Simulation summary

Formula  Symmetry  Case  Method  Result
ordered In₀.₇₅Al₀.₂₅P₀.₅Sb₀.₅  P3m1, #156  (101̄0) plane strained biaxially by +1%, remaining dimensions unchanged  PET-OMAD-S (machine-learned potential)  strain energy 2.152 meV per atom; average of the two in-plane principal stresses (tension taken as positive) 1.202 GPa
AlIn₅N₇Y  R3m, #160  -1% biaxial strain parallel to (0001)  PBEsol  calculated bandgap energy 0.76 eV
Cs₃H₃MoO₃  R3, #146  +2% [11̄00] uniaxial strain, lateral dimensions fixed  HSE06  calculated bandgap energy 4.06 eV
MgCd2SnO4  Imm2  at 10 GPa  PBEsol  DOS within ~0.2 eV of E_F 0.124 states/eV per atom
NbSiSe  P4/nmm  +0.8% biaxial strain in the (001) plane  r2SCAN+D3(BJ)  perpendicular strain ε_⊥ along the (001) normal -0.826 %
AgF₃Li₂  P3̄m1, #164  -  PBEsol  median ħω of optical transitions 7.899 eV
CsNaPo  P4/nmm  -  r2SCAN  average volume per atom 43.3 Å³/atom
AlGePtY  Cmcm, #63  -3% biaxial strain parallel to (001)  PET-OMAD-S (machine-learned potential)  average volume per atom 18.5 Å³/atom